At the LAK with a full core hole on r2SCAN geometries level, an O atom (neighbours Zn at 2.02 Å (which has 5 O), In at 2.10 Å (5 O), In at 2.23 Å (6 O)) in amorphous 2:1:3 indium-gallium-zinc oxide (pristine, quenched model 4, 1 eV broadening, energies calibrated against the measured ZnO peak) (remark: not checked against measurements; a learned potential made the glass) shows a peak cross-section of the O K-edge absorption (1st of 3 peaks) of 0.90 Mb, a peak cross-section of the O K-edge absorption (2nd of 3 peaks) of 0.75 Mb and a peak cross-section of the O K-edge absorption (3rd of 3 peaks) of 0.68 Mb.
According to r2SCAN+rVV10, the band of the Mo-Cl stretch of Cl bonded to Mo (one mode per cell) at the reacting site after the step MoO2Cl2 → MoO2Cl* + Cl* on bare InAs(110) (1.6 nm² per periodic cell) (remark: not checked against measurements; the product may have lower forms) has an infrared intensity (per cell, field normal to the surface) of 44 km/mol.
At the r2SCAN on HSE06 geometries level, a W-for-Hf substitution neighboring a C-for-O substitution in m-HfO2 (charge +1, spin 1/2, on the O site with 4 Hf at a mean 2.20 Å, about C1 symmetry, nucleus: Hf with 6 O at 2.03 to 2.23 Å and 1 C at 2.44 Å, 2.44 Å from the atom with the most spin) (remark: hardly checked against measurements for such a metal; this charge is never the stable one; the isotropic part lacks core polarization) shows an isotropic ¹⁷⁷Hf hyperfine coupling a of 37.3 MHz and an axial ¹⁷⁷Hf hyperfine coupling b (A∥ = a + 2b) of 7.96 MHz.
According to LAK on r2SCAN geometries, an O atom (bonded to 4 Zn; 3.78 Å from the defect) at interstitial H (charge -1; as a hydroxyl; nearest metals Zn at 2.5 Å, In at 2.5 Å, Zn at 2.6 Å, In at 2.7 Å and Zn at 2.7 Å) in amorphous In-Zn-O with In:Zn = 1:3 (remark: such values missed their lab check; a learned potential made the glass; it may ionize in a larger cell; metals trap two of the electrons, and in HSE06 such forms are almost never as stable as charge +1) has a quadrupole coupling C_Q of ¹⁷O of -1.81 MHz.
According to r²SCAN, an O interstitial neighboring a Zr-for-Ga substitution in monoclinic Ga2O3 (most stable configuration of each charge state) (remark: the pair may not be bound; the supercell may bias an open shell's anisotropy; not checked against measurements) has a lowest principal value of the elastic dipole (positive if it expands the crystal) (charge +2, Fermi level at the valence band top) of 13.8 eV, a middle principal value of the elastic dipole (positive if it expands the crystal) (charge +2, Fermi level at the valence band top) of 18.4 eV and a highest principal value of the elastic dipole (positive if it expands the crystal) (charge +2, Fermi level at the valence band top) of 22.3 eV.
According to HSE, a N interstitial neighboring a Ge-for-Ga substitution in GaN (charge +1, spin 1/2, about C1 symmetry, nucleus: Ge with 4 N at 1.80 to 1.88 Å, part of the defect, 2.66 Å from the atom with the most spin) has a net spin on the atom (in its Voronoi cell) of 0.022 electrons, a net s spin on the atom (in its PAW sphere) of 0.007 electrons, a net p spin on the atom (in its PAW sphere) of 0.017 electrons and a net d spin on the atom (in its PAW sphere) of 0.006 electrons.
At the r2SCAN ΔSCF level, an O atom (neighbours Ga at 1.86 Å (which has 5 O), Zn at 2.03 Å (5 O), In at 2.10 Å (6 O); 2.85 Å from the defect) at interstitial H (charge -1; as H on metal; nearest metals Zn at 1.7 Å, Zn at 2.0 Å, In at 2.4 Å, In at 2.8 Å and Ga at 3.6 Å) in amorphous In-Ga-Zn oxide (In:Ga:Zn = 2:3:1) (remark: not checked against measurements; a learned potential made the glass; usually not the lowest form at this charge; includes a lasting rearrangement of the glass; without the cell's charged background, about 0.2 eV higher per unit of positive charge) shows a core-level O 1s binding-energy shift (relative to its element's mean in the defect-free film) of -1.13 eV.
According to HISS, Ga on Al's site next to a vacancy of Al in wurtzite AlN in P63mc (net spin 2 μB at charge -1 and 1 μB at charge -2) (remark: such barriers missed their lab check, and real ones can be far lower) has a Marcus capture barrier (electron capture at charge -1) of 2.31 eV and a Marcus capture barrier (hole capture at charge -2) of 1.11 eV.